compound & symmetry & case & method & remark & result \\
\hline
AlMo3 & Pm-3n & Ni diffusion by exchange with a vacancy, on Mo's site, paired with a vacancy of Mo, rich limits set by the pure elements or spontaneous vacancies, ignoring other compounds & RPBE on r2SCAN geometries & the same calculation in r2SCAN missed its lab check; an upper bound; diffusion in real samples may be far faster & Q with thermal equilibrium vacancies (Mo-rich limit) 5.29 eV; Q with thermal equilibrium vacancies (Al-rich limit) 4.98 eV \\
NiSi2 & Fm-3m & In diffusion by exchange with a vacancy, on Si's site, paired with a vacancy of Si, rich limits set by the pure elements or spontaneous vacancies, ignoring other compounds & RPBE on r2SCAN geometries & the same calculation in r2SCAN missed its lab check; an upper bound; diffusion in real samples may be far faster & Q with thermal equilibrium vacancies (Ni-rich limit) 1.16 eV; Q with thermal equilibrium vacancies (Si-rich limit) 1.63 eV \\
NbSi2 & P6_222 & Pd diffusion by exchange with a vacancy, on Nb's site, paired with a vacancy of Nb, rich limits set by the pure elements or spontaneous vacancies, ignoring other compounds & optB86b-vdW on r2SCAN geometries & the same calculation in r2SCAN missed its lab check; an upper bound; diffusion in real samples may be far faster & Q with thermal equilibrium vacancies (Nb-rich limit) 8.04 eV; Q with thermal equilibrium vacancies (Si-rich limit) 6.44 eV \\
TiC & Fm-3m & Fe diffusion by exchange with a vacancy, on Ti's site, paired with a vacancy of Ti, rich limits set by the pure elements or spontaneous vacancies, ignoring other compounds & r2SCAN & this method missed its lab check; an upper bound; a lower path may be missing; diffusion in real samples may be far faster & Q with thermal equilibrium vacancies (Ti-rich limit) 10.63 eV; Q with thermal equilibrium vacancies (C-rich limit) 9.84 eV \\
TiRu & Pm-3m & Mg diffusion by exchange with a vacancy, on Ti's site, paired with a vacancy of Ti, rich limits set by the pure elements or spontaneous vacancies, ignoring other compounds & r2SCAN & this method missed its lab check; may not be converged with the cell's size; an upper bound; diffusion in real samples may be far faster & Q with thermal equilibrium vacancies (Ru-rich limit) 5.04 eV; Q with thermal equilibrium vacancies (Ti-rich limit) 6.74 eV \\
TiAlN2 & I41/amd & Rh migration by the vacancy mechanism, an ordered alloy, on N's site, paired with a vacancy of N & RPBE on r2SCAN geometries & the same calculation in r2SCAN missed its lab check; diffusion in real samples may be far faster & Q with thermal equilibrium vacancies (relative to N2) 5.48 eV \\
NiAl & Pm-3m & V migration by the vacancy mechanism, on Al's site, paired with a vacancy of Al, rich limits set by the pure elements or spontaneous vacancies, ignoring other compounds & RPBE on r2SCAN geometries & the same calculation in r2SCAN missed its lab check; diffusion in real samples may be far faster & Q with thermal equilibrium vacancies (Ni-rich limit) 2.72 eV; Q with thermal equilibrium vacancies (Al-rich limit) 3.76 eV \\
Zr & P6_3/mmc & vanadium diffusion by exchange with a vacancy, on Zr's site, paired with a vacancy of Zr & RPBE on r2SCAN geometries & the same calculation in r2SCAN missed its lab check on differences between solutes & activation energy for diffusion including vacancy formation, thermal equilibrium vacancies 2.66 eV; activation energy for diffusion with a frozen-in vacancy concentration 0.61 eV \\
Ru2Al3 & I4/mmm & Nb migration by the vacancy mechanism, on Al's site, paired with a vacancy of Al, rich limits set by the pure elements or spontaneous vacancies, ignoring other compounds & PBEsol on r2SCAN geometries & the same calculation in r2SCAN missed its lab check; a lower, disordered structure isn't counted; an upper bound; diffusion in real samples may be far faster & Q with thermal equilibrium vacancies (Ru-rich limit) 3.14 eV; Q with thermal equilibrium vacancies (Al-rich limit) 4.26 eV \\
TaC & Fm-3m & Os diffusion by exchange with a vacancy, on Ta's site, paired with a vacancy of Ta, rich limits set by the pure elements or spontaneous vacancies, ignoring other compounds & r2SCAN & this method missed its lab check; diffusion in real samples may be far faster & Q with thermal equilibrium vacancies (Ta-rich limit) 7.00 eV; Q with thermal equilibrium vacancies (C-rich limit) 6.37 eV \\
AlTa2C & P6_3/mmc & Bi diffusion by exchange with a vacancy, on Al's site, paired with a vacancy of Al & optB86b-vdW on r2SCAN geometries & the same calculation in r2SCAN missed its lab check; may not be converged with the cell's size; diffusion in real samples may be far faster & equilibrium-vacancy diffusion activation energy with μ_Al set to bulk Al 3.08 eV \\
HfB2 & P6/mmm & Ag migration by the vacancy mechanism, on Hf's site, paired with a vacancy of Hf, rich limits set by the pure elements or spontaneous vacancies, ignoring other compounds & r2SCAN & this method missed its lab check; may not be converged with the cell's size; diffusion in real samples may be far faster & Q with thermal equilibrium vacancies (Hf-rich limit) 9.76 eV; Q with thermal equilibrium vacancies (B-rich limit) 6.55 eV \\
NbN & P-6m2 & La migration by the vacancy mechanism, on Nb's site, paired with a vacancy of Nb, rich limits set by the pure elements or spontaneous vacancies, ignoring other compounds & RPBE on r2SCAN geometries & the same calculation in r2SCAN missed its lab check; diffusion in real samples may be far faster & Q with thermal equilibrium vacancies (Nb-rich limit) 4.89 eV; Q with thermal equilibrium vacancies (N-rich limit) 2.98 eV \\
MoP & P-6m2 & Mg diffusion by exchange with a vacancy, on Mo's site, paired with a vacancy of Mo, rich limits set by the pure elements or spontaneous vacancies, ignoring other compounds & r2SCAN & this method missed its lab check; a structure wasn't relaxed in its final electronic state; a saddle isn't fully relaxed; diffusion in real samples may be far faster & Q with thermal equilibrium vacancies (Mo-rich limit) 6.03 eV; Q with thermal equilibrium vacancies (P-rich limit) 4.62 eV \\
Ni3Si & Pm-3m & Ag diffusion by exchange with a vacancy, on Ni's site, paired with a vacancy of Ni, rich limits set by the pure elements or spontaneous vacancies, ignoring other compounds & RPBE on r2SCAN geometries & the same calculation in r2SCAN missed its lab check; an upper bound; diffusion in real samples may be far faster & Q with thermal equilibrium vacancies (Ni-rich limit) 2.18 eV; Q with thermal equilibrium vacancies (Si-rich limit) 1.61 eV \\
Ti3SiC2 & P63/mmc & Zr migration by the vacancy mechanism, on Si's site, paired with a vacancy of Si & RPBE on r2SCAN geometries & the same calculation in r2SCAN missed its lab check; diffusion in real samples may be far faster & equilibrium-vacancy diffusion activation energy with μ_Si set to bulk Si 3.00 eV \\
ZrN & Fm-3m & Mg diffusion by exchange with a vacancy, on Zr's site, paired with a vacancy of Zr, rich limits set by the pure elements or spontaneous vacancies, ignoring other compounds & r2SCAN & this method missed its lab check; diffusion in real samples may be far faster & Q with thermal equilibrium vacancies (Zr-rich limit) 6.31 eV; Q with thermal equilibrium vacancies (N-rich limit) 4.09 eV \\
TaN & P-6m2 & Mn diffusion by exchange with a vacancy, on N's site, paired with a vacancy of N, rich limits set by the pure elements or spontaneous vacancies, ignoring other compounds & PBEsol on r2SCAN geometries & the same calculation in r2SCAN missed its lab check; diffusion in real samples may be far faster & Q with thermal equilibrium vacancies (Ta-rich limit) 5.27 eV; Q with thermal equilibrium vacancies (N-rich limit) 7.94 eV \\
MoC & P-6m2 & V migration by the vacancy mechanism, on Mo's site, paired with a vacancy of Mo, rich limits set by the pure elements or spontaneous vacancies, ignoring other compounds & RPBE on r2SCAN geometries & the same calculation in r2SCAN missed its lab check; diffusion in real samples may be far faster & Q with thermal equilibrium vacancies (Mo-rich limit) 8.27 eV; Q with thermal equilibrium vacancies (C-rich limit) 7.90 eV \\
Ti2CN & I41/amd & Sb migration by the vacancy mechanism, an ordered alloy, on Ti's site, paired with a vacancy of Ti & PBEsol on r2SCAN geometries & the same calculation in r2SCAN missed its lab check; diffusion in real samples may be far faster & equilibrium-vacancy diffusion activation energy with μ_Ti set to bulk Ti 10.11 eV \\
HfN & Fm-3m & Pd diffusion by exchange with a vacancy, on N's site, paired with a vacancy of N, rich limits set by the pure elements or spontaneous vacancies, ignoring other compounds & optB86b-vdW on r2SCAN geometries & the same calculation in r2SCAN missed its lab check; diffusion in real samples may be far faster & Q with thermal equilibrium vacancies (Hf-rich limit) 3.31 eV; Q with thermal equilibrium vacancies (N-rich limit) 4.97 eV \\